Simulation summary

| crystal | space group | functional | result |
|---|---|---|---|
| TlPdF6 | P-1 | r²SCAN | electron density-of-states effective mass 2.2 m₀; 300 K effective density of conduction-band states N$_{C}$ 8e+19 cm⁻³; energy offset of the next same-spin conduction band 0.53 eV; valence-band hole effective mass 15 m₀; density of states effective mass of holes 13 m₀; valence band effective density of states N$_{v}$ at 300 K 1.1e+21 cm⁻³ |
| RbReO3S | P21/c | r²SCAN | electron density-of-states effective mass 5.8 m₀; 300 K effective density of conduction-band states N$_{C}$ 3.5e+20 cm⁻³; energy separation to the next conduction band 0.00 eV; valence-band hole effective mass 4.6 m₀; density of states effective mass of holes 11 m₀; valence band effective density of states N$_{v}$ at 300 K 9.6e+20 cm⁻³ |
| Sr3Al3TaSi2O14 | P321 | r²SCAN | electron density-of-states effective mass 4.0 m₀; 300 K effective density of conduction-band states N$_{C}$ 2e+20 cm⁻³; energy separation to the next conduction band 0.01 eV; valence-band hole effective mass 4.0 m₀; density of states effective mass of holes 11 m₀; valence band effective density of states N$_{v}$ at 300 K 9.2e+20 cm⁻³ |
| BaSr$_{2}$In$_{2}$O$_{6}$ | I4mm | r²SCAN | electron density-of-states effective mass 0.37 m₀; 300 K effective density of conduction-band states N$_{C}$ 5.6e+18 cm⁻³; energy separation to the next conduction band 1.89 eV; valence-band hole effective mass 0.89 m₀; density of states effective mass of holes 1.8 m₀; valence band effective density of states N$_{v}$ at 300 K 6.1e+19 cm⁻³ |